| compound | symmetry | case | functional | remark | result | lab value |
|---|---|---|---|---|---|---|
| PF3 | Ama2 | - | G0W0+BSE | - | lowest direct exciton binding energy 2.914 eV; lowest bright exciton energy 7.858 eV; strong-absorption edge at α = 10 × 10⁴ cm⁻¹ 7.645 eV; reflectance at 589 nm 2.674 %; real part of the complex refractive index at 589 nm 1.391; real part of the complex refractive index at 193 nm 1.571 | - |
| ferberite (FeWO4) | P2/c | +1.5% biaxial strain in the (001) plane | MVS | - | reflectance at 589 nm 11.21 %; real part of the complex refractive index at 589 nm 1.985; optical extinction coefficient at a wavelength of 589 nm 0.179; real part of the complex refractive index at 193 nm 1.788; optical extinction coefficient at a wavelength of 193 nm 1.254 | unstrained FeWO4 (ferberite, P2/c): refractive index = 2.305 (single listed value for biaxial crystal) |
| CsHBr2 | I4/mcm | +1.5% shear strain between [110] and [001] | r²SCAN | - | effective mass of electrons 0.38 m_e | - |
| Zn₃MgSe₄ | No. 9 | - | BLYP+U+D4 | - | cell volume per atom 23.9 Å³/atom | - |
| Cs2HfO3 | P21/c | - | DD-RSH-CAM | - | theoretical VBM–CBM gap 6.36 eV | - |
| Y₄Ga₃BN₈ | No. 156 | - | PET-OMat-S (machine-learned potential) | - | cell volume per atom 14.5 Å³/atom | - |
| Mo₅NbTi | No. 42 | - | MACE-MPA-0 (machine-learned potential) | - | Hill-averaged shear modulus G_H 83.27 GPa; VRH-averaged elastic modulus E 225.0 GPa; ν (Hill average) 0.351; speed of sound (longitudinal, polycrystalline) 6.297 km s⁻¹; S-wave velocity of the polycrystalline material 3.019 km s⁻¹; elastic Debye temperature θ_D 400.1 K | - |
| LaH2Br | R-3m | - | rSCAN | - | theoretical VBM–CBM gap 2.71 eV | - |
| TiBi₂CaO₆ | No. 146 | - | r²SCAN | - | effective mass of electrons 1.63 m_e | - |
| PtIrScCa | No. 38 | - | r²SCAN | doubtful: it relaxed to a cell whose proportions differ from the given one's by over 8%; without LO-TO splitting | maximum zone-center phonon frequency (no LO-TO splitting) 236 cm^-1 | - |
| Cu₄CoNb | No. 216 | - | SevenNet-l3i5 (machine-learned potential) | - | cell volume per atom 12.7 Å³/atom | - |
| Al₄Pt₂Ta₂Nb | No. 21 | at 4 gigapascals | r2SCAN+SOC | - | electronic DOS in a window of about ±0.2 eV centered on the Fermi energy 0.739 states/eV per atom | - |